DFT results

a-InGaZnO (In:Ga:Zn = 3:2:1), Ga atom (bonded to 4 O at 1.82 to 1.85 Å), defect-free, melt-quenched sample 6 by r²SCAN with semicore states (remark: such values missed their lab check; a learned potential made the glass) -> ⁷¹Ga quadrupole coupling constant (C_Q) 17.3 MHz
amorphous In-Ga oxide (In:Ga = 1:2), Ga atom (with a share of the trapped electrons; neighbours O at 1.87, 1.97 and 1.99 Å; nearest metal Ga at 2.67 Å; 1.71 Å from the defect) at an O vacancy (charge 0; the missing O was bonded to 3 Ga; nearest metals Ga at 1.6 Å, Ga at 1.7 Å, Ga at 2.3 Å, Ga at 2.9 Å and Ga at 3.1 Å) by DFT-r2SCAN (remark: such values missed their lab check; a learned potential made the glass) -> ⁷¹Ga quadrupole coupling constant (C_Q) -26.6 MHz, quadrupolar asymmetry parameter η_Q 0.48
amorphous Ga-Zn oxide (Ga:Zn = 5:1), Ga atom (bonded to 5 O at 1.87 to 2.07 Å), defect-free, quenched sample 4 by LAK on r²SCAN geometries (remark: such values missed their lab check; a learned potential made the glass) -> ⁷¹Ga quadrupole coupling constant (C_Q) -20.8 MHz
amorphous In-Ga-Zn oxide (In:Ga:Zn = 1:4:1), Ga atom (bonded to 5 O; 3.86 Å from the defect) at an O vacancy (charge +2; the missing O was bonded to 3 Ga; nearest metals Ga at 1.6 Å, Ga at 2.3 Å, Ga at 3.0 Å, Ga at 3.2 Å and Ga at 3.3 Å) by HSE06 on r²SCAN geometries (remark: such values missed their lab check; a learned potential made the glass; includes a lasting rearrangement of the glass) -> ⁷¹Ga quadrupole coupling constant (C_Q) 23.0 MHz
a-InGaZnO4 at a low density of 5.24 g/cm³, Ga atom (with a share of the trapped electrons; neighbours O at 1.88, 1.89 and 1.93 Å; nearest metal Ga at 2.56 Å; 1.48 Å from the defect) at an O vacancy with one H 2.8 Å away (charge -1; as H on metal; the missing O was bonded to 2 Ga and 2 Zn; the metals nearest to the vacant site are Ga at 1.5 Å, Ga at 1.6 Å, Zn at 2.5 Å, Zn at 2.8 Å and Ga at 3.6 Å) by LAK on r²SCAN geometries (remark: such values missed their lab check; a learned potential made the glass; metals trap two of the electrons, and in HSE06 such forms are almost never as stable as charge +1) -> ⁷¹Ga quadrupole coupling constant (C_Q) 22.1 MHz, quadrupolar asymmetry parameter η_Q 0.85
amorphous Ga2O3, Ga atom (bonded to 5 O; 2.38 Å from the defect) at interstitial H (charge +1; as a hydroxyl; nearest metals Ga at 2.4 Å, Ga at 2.4 Å, Ga at 2.8 Å, Ga at 3.0 Å and Ga at 3.3 Å) by HSE06 on r²SCAN geometries (remark: such values missed their lab check; a learned potential made the glass) -> ⁷¹Ga quadrupole coupling constant (C_Q) -23.0 MHz
a-In-Ga-O (cation ratio In:Ga = 2:1), Ga atom (neighbours O at 1.91, 1.92, 1.94 and 2.08 Å; H at 1.65 Å; nearest metal In at 3.15 Å; 1.65 Å from the defect) at an O vacancy holding one H (charge -1; as H on metal; the missing O was bonded to 1 In and 2 Ga; nearest metals Ga at 1.8 Å, Ga at 2.0 Å, In at 2.4 Å, Ga at 2.8 Å and In at 3.1 Å) by LAK on r²SCAN geometries (remark: such values missed their lab check; a learned potential made the glass; it may ionize in a larger cell; metals trap two of the electrons, and in HSE06 such forms are almost never as stable as charge +1) -> ⁷¹Ga quadrupole coupling constant (C_Q) 15.0 MHz, quadrupolar asymmetry parameter η_Q 0.83
amorphous In-Ga-Zn oxide (In:Ga:Zn = 1:2:1), Ga atom (bonded to 4 O; 3.30 Å from the defect) at an O vacancy holding two H (charge 0; as two H on metals; the missing O was bonded to 1 In, 1 Ga and 1 Zn; nearest metals Zn at 1.8 Å, Ga at 2.1 Å, In at 2.6 Å, Ga at 3.1 Å and Ga at 3.2 Å) by DFT-r2SCAN (remark: such values missed their lab check; a learned potential made the glass) -> ⁷¹Ga quadrupole coupling constant (C_Q) 9.4 MHz, quadrupolar asymmetry parameter η_Q 0.83
a-Ga-Zn-O (cation ratio Ga:Zn = 1:2), Ga atom (bonded to 4 O; 3.90 Å from the defect) at interstitial H (charge -1; as a hydroxyl; nearest metals Zn at 2.3 Å, Zn at 2.4 Å, Zn at 2.6 Å, Zn at 2.7 Å and Ga at 3.0 Å) by HSE06 on r²SCAN geometries (remark: such values missed their lab check; a learned potential made the glass; metals trap two of the electrons, and in HSE06 such forms are almost never as stable as charge +1; includes a lasting rearrangement of the glass) -> ⁷¹Ga quadrupole coupling constant (C_Q) -18.2 MHz
amorphous Ga-Zn oxide (Ga:Zn = 1:1), Ga atom (bonded to 4 O at 1.82 to 1.86 Å), defect-free, quenched sample 7 by LAK on r²SCAN geometries (remark: such values missed their lab check; a learned potential made the glass) -> ⁷¹Ga quadrupole coupling constant (C_Q) 7.4 MHz
a-InGaZnO (In:Ga:Zn = 2:3:1), Ga atom (bonded to 4 O at 1.84 to 1.90 Å), defect-free, melt-quenched sample 4 by LAK on r²SCAN geometries (remark: such values missed their lab check; a learned potential made the glass) -> ⁷¹Ga quadrupole coupling constant (C_Q) 12.4 MHz
a-InGaZnO (In:Ga:Zn = 1:3:2), Ga atom (bonded to 4 O; 3.87 Å from the defect) at interstitial H (charge +1; as a hydroxyl; nearest metals Zn at 2.3 Å, Ga at 2.3 Å, Zn at 2.8 Å, Ga at 2.9 Å and Ga at 3.0 Å) by LAK on r²SCAN geometries (remark: such values missed their lab check; a learned potential made the glass; includes a lasting rearrangement of the glass) -> ⁷¹Ga quadrupole coupling constant (C_Q) -18.7 MHz